Simulation summary

W_Si at the coincidence-site interface between C54 TiSi2(001) and bcc-Ta(110), one solute atom per 1.18 nm², matched at 6:15 surface cells, rotated by 10.7°, Ta strained by 1.6% and 0.2%, with a the shortest axis and c the longest; r²SCAN (remark: not checked against measurements; an idealized interface, with no sites tried inside the Ta; the conductor would break within itself first); FS segregation energy from bulk TiSi2 substitution to the Ta fracture surface (negative = bound): 0.04 eV